RbS2Sc in R-3m, (11-20) surface, 5.7 Å thick film; r²SCAN; EA: 2.52 eV
Nb3Ti4 in I4/mmm, (101) surface, 9.7 Å thick film; HSE; D(E) averaged from about 0.2 eV below to about 0.2 eV above EF: 1.084 states/eV per atom
RhZn4Zr5 in P4/mmm, (110) surface, 9.4 Å thick film; r²SCAN+SOC; electron work function: 4.08 eV
AgBi2ClSe3 in P2_1/m, (010) surface, 8.2 Å thick film; HSE; calculated bandgap: 1.54 eV
Hf3Ti5Si8 in Pm, neutral Ti-on-Hf antisite (site 1 of 3), 32-atom cell; r²SCAN; average nearest-neighbor outward relaxation at the defect site: -0.041 Å; largest displacement of a host atom: 0.051 Å
InNb12Pd3 in Pmmm, neutral point defect Vac_Nb (site 4 of 5), relative to the pure elements, supercell of 32 atoms; PET-OMAD-S (machine-learned potential); E_form: 2.18 eV
Al3GaY2Zn4 in P-4m2, neutral point defect Ga_Al (4-fold site), 30-atom supercell; optB88-vdW; D(E) averaged from about 0.4 eV below to about 0.4 eV above EF: 0.283 states/eV per atom
LaMgPt in P4/nmm; r²SCAN; D(E) averaged from about 0.2 eV below to about 0.2 eV above EF: 0.637 states/eV per atom
Ag3Al6Zn in P-3m1, (10-10) surface, 10.2 Å thick film; HSE03 (remark: doubtful: it includes the strain energy of another functional's geometry); surface formation energy: 0.83 J/m^2
AlAsCaO in P6_3mc, neutral point defect Vac_O, 32-atom supercell; HSE; calculated widest band gap in the vicinity of the Fermi level: 2.287 eV; calculated gap between the highest occupied and lowest unoccupied levels: 2.287 eV
Cd2Zn3SSe4 in C2; DD-PBE0; calculated widest band gap in the vicinity of the Fermi level: 2.120 eV; calculated gap between the highest occupied and lowest unoccupied levels: 2.120 eV
Hf2MoPd in Fm-3m, (110) surface, 11.5 Å thick film; r²SCAN+D3(BJ)+SOC; surface formation energy: 2.62 J/m^2
Sc8Te in P-62m; r²SCAN; ΔEf: -0.33 eV per atom
CePdP in P63/mmc, (11-20) surface, 6.2 Å film; GGA-PBEsol; mean nearest-neighbour (NN) spacing: 2.565 Å; vertical distance between the film's topmost and bottommost nuclei: 4.350 Å; minimum nearest-neighbour distance: 2.374 Å
CdHgMgS3 in Imm2, (010) surface, 8.2 Å thick film; PET-OMat-S (machine-learned potential); surface formation energy: 0.34 J/m^2
Hf2Ni4Si4Zr in C2/m; HSE; D(E) averaged from about 0.4 eV below to about 0.4 eV above EF: 0.246 states/eV per atom
corundum-type O3Ti2 in R-3c, point defect Pb_Ti, 1 out of 16; r²SCAN (remark: doubtful: the average over energy may be far from the value at the Fermi level itself, and can even change the other way); D(E) averaged from about 0.4 eV below to about 0.4 eV above EF: 0.465 states/eV per atom
Ga2Te5 in I4/m, (101) surface, 20.6 Å thick film; N12-SX; EA: 3.84 eV
Al8HfSc3 in R3m; r²SCAN+SOC; D(E) averaged from about 0.4 eV below to about 0.4 eV above EF: 0.455 states/eV per atom
tetragonal F4LiY; evGW0@PBEsol; calculated widest band gap in the vicinity of the Fermi level: 11.94 eV; calculated gap between the highest occupied and lowest unoccupied levels: 11.94 eV [expt.: band gap 10.5 eV]
AuPSr in Pmmm, neutral point defect Vac_P, relative to the pure elements, supercell of 24 atoms; WC (remark: doubtful: it includes the strain energy of another functional's geometry); E_form: 1.80 eV
Co3CuN in Pm-3m, neutral point defect Vac_N, relative to the pure elements, supercell of 35 atoms; GGA-PBEsol; E_form: 0.84 eV
CuMgNiSc in F-43m; SG4; D(E) averaged from about 0.4 eV below to about 0.4 eV above EF: 0.660 states/eV per atom
CdGa2O6Si in P-3m1, neutral point defect Ga_Si, 40-atom supercell; r²SCAN (remark: doubtful); M_tot per cell: 0.036 Bohr magnetons; maximum local spin moment: 0.104 Bohr magnetons